Computed values

A gain peak (mostly the O-H stretch of weakly hydrogen-bonded OH bonded to two Al; the higher in wavenumber of 2 such) in the infrared difference spectrum (after less before, reacting groups only, field normal to the surface, 20 cm-1 line width) of the step O-H* + MoOCl4 → O-MoOCl3* + HCl on α-Al2O3(0001) (hydroxylated, bridging OH: 15.3 nm⁻²) (cell area 1.4 nm²) was studied in r²SCAN+rVV10 (remark: not checked against measurements; the product may have lower forms), where its IR intensity gained per cell (single-line equivalent at equal height) equals 110 km/mol.
Within r²SCAN+rVV10, a gain peak (mostly the N-H stretch of hydrogen-bonded NH bonded to two Si) in the infrared difference spectrum (after less before, reacting groups only, field normal to the surface, 20 cm-1 line width) of the step N-H* + SiMe3(NMe2) → N-SiMe2(NMe2)* + CH4 on β-Si3N4(0001) with NH2 and NH coverages of 6.0 and 6.0 nm⁻² (cell area 1.5 nm²) (remark: not checked against measurements; the product may have lower forms) is found to have an IR intensity gained per cell (single-line equivalent at equal height) of 43 km/mol.
Within r²SCAN+rVV10, a gain peak (mostly the N-H stretch of weakly hydrogen-bonded NH2 bonded to Al and N) in the infrared difference spectrum (after less before, reacting groups only, field normal to the surface, 20 cm-1 line width) of the step N2H4(g) → N2H3* + H* (at two bonded surface atoms (bare Al and bare N)) on clean AlN(10-10) (cell area 1.2 nm²) (remark: not checked against measurements; the product may have lower forms) is found to have an IR intensity gained per cell (single-line equivalent at equal height) of 11 km/mol.
A gain peak (mostly the antisymmetric Si-H stretch of SiH3 bonded to Ge) in the infrared difference spectrum (after less before, reacting groups only, field normal to the surface, 20 cm-1 line width) of the step SiH3Cl(g) → SiH3* + Cl* (at the two atoms of one dimer (bare Ge and bare Ge)) on otherwise hydrogen-saturated 2×1 silicon (001) surface (cell area 2.4 nm²) was studied in r²SCAN+rVV10 (remark: not checked against measurements; this method's intensities are noisy on Si and Ge, and weak ones by twofold or more; the product may have lower forms), where its IR intensity gained per cell (single-line equivalent at equal height) equals 12 km/mol.
A gain peak (mostly the Ge-H stretch of GeH bonded to three Ge) in the infrared difference spectrum (after less before, reacting groups only, field normal to the surface, 20 cm-1 line width) of the step Si2H6(g) → Si2H5* + H* (at two bonded surface atoms (bare Ge and bare Ge)) on (110)-oriented germanium with hydrogen surface termination outside the reaction site (cell area 1.4 nm²) was studied in r²SCAN+rVV10 (remark: not checked against measurements; this method's intensities are noisy on Si and Ge, and weak ones by twofold or more; the product may have lower forms), where its IR intensity gained per cell (single-line equivalent at equal height) equals 27 km/mol.
Within r²SCAN+rVV10, a gain peak (mostly the antisymmetric C-H stretch of CH3 bonded to N; the lower in wavenumber of 2 such) in the infrared difference spectrum (after less before, reacting groups only, field normal to the surface, 20 cm-1 line width) of the step O-H* + HfCp(NMe2)3 → O-Hf(C5H5)(NMe2)2* + HNMe2 on OH-terminated α-cristobalite SiO2(101) with 4.9 single Si-OH groups per nm² (cell area 1.6 nm²) (remark: not checked against measurements; the product may have lower forms) is found to have an IR intensity gained per cell (single-line equivalent at equal height) of 43 km/mol.